First-principles data

compound; system; functional; remark; result
Co(0001) (clean surface); "surface Co atom (bonded to 9 Co, and to Al of the adsorbate; level with the adsorbate-free surface's top heavy atom; one of 3 alike) beside reacted AlHMe2 (split into CH3Al (on Co), H (on Co) and CH3 (on Co)), coverage 1.19 per nm²"; RPBE ΔSCF on r2SCAN+rVV10 geometries; "its lab check passed, but had no case like this; other products may be lower; about the mean of a spin-split line"; Co 2p3/2 binding energy shift relative to the substrate peak -0.10 eV
adsorbate-free (111) surface of CoSi₂ with Si/Co/Si as its top three atomic layers; "surface Co atom (bonded to 7 Si, and to Cl of the adsorbate; 0.5 Å below the adsorbate-free surface's top heavy atom; one of 2 alike) beside reacted SnCl4 (split into Cl2Sn (on Co and Si) and 2 × Cl (on Co and Si)), coverage 0.91 per nm²"; r2SCAN ΔSCF on r2SCAN+rVV10 geometries; "its lab check passed, but had no case like this; other products may be lower"; "Co 2p3/2 binding energy shift relative to the substrate peak -0.22 eV; initial-state part of BE(Co 2p3/2) − BE(substrate Co 2p3/2) -0.07 eV; final-state contribution to the Co 2p3/2 core-level shift relative to the substrate peak -0.15 eV"